Formula, System, Functional, Remark, BDE at 0 K [eV]
gas-phase dissociation TaCl5(PMe3) → TaCl5 + PMe3, -, PBE0-D3(BJ)//ωB97X-D3(BJ), not checked against measurements, 1.49
the gas-phase dissociation SiI4 → SiI3 + I, -, B2GP-PLYP-D3(BJ)//ωB97X-D3(BJ), not checked against measurements, 2.79
the gas-phase dissociation TeOBr2 → TeBr2 + O, -, CCSD(T)//ωB97X-D3(BJ), not checked against measurements, 3.62
the gas-phase dissociation BMe(OH)2 → BMe(OH) + OH, -, PBE0-D3(BJ)//ωB97X-D3(BJ), not checked against measurements, 6.13
VF5 → VF4 + F (gas phase), -, B2GP-PLYP-D3(BJ)//ωB97X-D3(BJ), not checked against measurements; a structure keeps a stray imaginary mode, 2.85
gas-phase dissociation Sn(allyl)Cl3 → Sn(allyl)Cl2 + Cl, -, ωB97M-V//ωB97X-D3(BJ), not checked against measurements, 3.64
CH2FCHF2(g) dissociating to CHF2(g) and CH2F(g), "parent molecule: 1,1,2-trifluoroethane", CCSD(T)//ωB97X-D3(BJ), not checked against measurements, 4.01
gas-phase dissociation SiMe2(OSiMe3) → SiMe2 + OSiMe3, -, B2GP-PLYP-D3(BJ)//ωB97X-D3(BJ), not checked against measurements, 4.69
RuOF2 → RuOF + F (gas phase), -, CCSD(T)//ωB97X-D3(BJ), not checked against measurements; some of this molecule's thresholds have a large triples correction; a ground state's spin is unsure, 4.20
TaHF2 → TaF2 + H (gas phase), -, PBE0-D3(BJ)//ωB97X-D3(BJ), not checked against measurements; a ground state's spin is unsure, 3.06
the gas-phase dissociation Ta(OEt) → Ta + OEt, -, B2GP-PLYP-D3(BJ)//ωB97X-D3(BJ), "not checked against measurements; includes a large, rough spin-orbit shift; spin-contaminated; an atom's spin-orbit lowering may be too small; a structure keeps a stray imaginary mode", 4.38
gas-phase dissociation Hf(tBu)(OMe)3 → Hf(tBu)(OMe)2 + OCH3, -, ωB97M-V//ωB97X-D3(BJ), not checked against measurements, 5.39
gas-phase dissociation In(allyl)Me → In(allyl) + CH3, -, ωB97M-V//ωB97X-D3(BJ), not checked against measurements; a structure keeps a stray imaginary mode, 0.86
gas-phase dissociation InMePh → InPh + CH3, -, r2SCAN-D4//ωB97X-D3(BJ), not checked against measurements, 1.05
gas-phase dissociation SiH2(NEt2)2 → SiH2(NEt2) + NEt2, -, r2SCAN-D4//ωB97X-D3(BJ), not checked against measurements, 3.55
gas-phase dissociation MoCpCl(CO) → MoCpCl + CO, -, PBE0-D3(BJ)//ωB97X-D3(BJ), not checked against measurements, 1.56
the gas-phase dissociation TaO(OMe)2 → Ta(OMe)2 + O, -, ωB97M-V//ωB97X-D3(BJ), not checked against measurements; a ground state's spin is unsure, 7.53
Mo(CO)5(OH2)(g) dissociating to Mo(CO)4(OH2)(g) and CO(g), -, r2SCAN-D4//ωB97X-D3(BJ), not checked against measurements, 1.59
RhBr(CO) → Rh(CO) + Br (gas phase), -, B2GP-PLYP-D3(BJ)//ωB97X-D3(BJ), not checked against measurements, 2.65
P(SH)2(g) dissociating to P(SH)(g) and SH(g), -, B2GP-PLYP-D3(BJ)//ωB97X-D3(BJ), not checked against measurements; a ground state's spin is unsure, 2.70
OAc → CH3CO + O (gas phase), parent molecule: the neutral radical of the acetato ligand, B2GP-PLYP-D3(BJ)//ωB97X-D3(BJ), not checked against measurements, 4.31
TiH3(SH) → TiH2(SH) + H (gas phase), -, B2GP-PLYP-D3(BJ)//ωB97X-D3(BJ), not checked against measurements, 2.31
ZnCl2(NH3) → ZnCl(NH3) + Cl (gas phase), -, PBE0-D3(BJ)//ωB97X-D3(BJ), not checked against measurements, 4.58
the gas-phase dissociation Se(CF3)2 → Se(CF3) + CF3, -, r2SCAN-D4//ωB97X-D3(BJ), not checked against measurements, 2.57